compound & space group & method & result \\
\hline
F$_6$MgMn$_2$ & P4$_2$/mnm & r²SCAN+SOC & magnetic anisotropy constant 0.072 MJ/m³; magnetic anisotropy energy 0.025 meV per magnetic atom \\
Ba$_2$PdPt & P2$_1$/m & r2SCAN meta-GGA & permittivity at 633 nm (ε1) 4.4; permittivity at 633 nm (ε2) 11 \\